Compound	System	Theory	Remark	C_Q(¹⁷O) [MHz]
amorphous In-Ga oxide (In:Ga = 1:1)	O atom (bonded to 2 In and 1 Ga; to 2 In and 2 Ga without the defect; 1.82 Å from the defect) at an O vacancy holding one H (charge +1; as H on metal; the missing O was bonded to 2 In and 2 Ga; nearest metals In at 2.2 Å, Ga at 2.4 Å, Ga at 2.4 Å, In at 2.8 Å and Ga at 3.4 Å)	HSE06 on r2SCAN geometries	such values missed their lab check; a learned potential made the glass	5.83